compound  space group  case  theory  remark  total spin magnetic moment of the cell [Bohr magnetons]  largest single-site spin moment (m_max) [Bohr magnetons]
GeSi15  Amm2  In atom occupying a Si lattice site (site 4 of 8), 1 in 30  HSE06 hybrid DFT  doubtful  0.000  0.000